Compound	Space group	Case	Method	Electron work function [eV]
LiYGa4	P-6m2	(10-10) surface, ending in Li (out of LiY) over 2 Ga	r2SCAN	3.34
Sc2Mn3Ru	C2/m	(20-1) surface, ending in half a plane of Mn over Sc	r2SCAN	3.03
yttrium nickel borocarbide	I4/mmm	(101) slab, Ni termination above B	r2SCAN	4.86
Pd2ZrSn	Fm-3m	(100) surface, ending in 2 Pd over ZrSn	r2SCAN	4.40
Ca₃Cu₂Al₇	R-3m	(0001) slab, Ca termination above 3 Al	r2SCAN	1.69
BiCu₂O₄	I4₁/a	(211) slab, O termination above BiO	r2SCAN	5.35
Pd₅Ga₃	Pbam	(201) slab, PdGa termination above Pd	r2SCAN	4.79
NiPd₃Si₄	P2₁/m	(001) slab, Si termination above Pd, Pd, Si, Si and Ni	r2SCAN	4.71
Ba4Al3Ge5	P-6m2	(10-10) surface, ending in Al (out of AlGe3) over Ge (out of Al2Ge2), half a plane of Ba and AlGe3	r2SCAN	3.80
filled skutterudite NdOs₄P₁₂	-	(100) slab, 4 P termination above 4 Os	r2SCAN	4.91
ZrCo2Si2	I4/mmm	(103) surface, ending in Co over Si	r2SCAN	4.50
CaIrO₄	P2₁	(11-1) slab, O termination above O, O and O	r2SCAN	6.03
LaPd₅	P6/mmm	(10-11) slab, a half layer of Pd termination above LaPd₂	r2SCAN	4.00
SrPd₂Bi₂	P4/nmm	(001) slab, a half layer of Sr termination above Pd	r²SCAN+rVV10	2.71
Ca₃BiO₆	R-3	(11-20) slab, O termination above Ca	r2SCAN	5.49
Ag₂TeSe₃	Cc	(13-2) slab, Ag₂TeSe₃ termination above Ag₂TeSe₃	r²SCAN+rVV10	5.11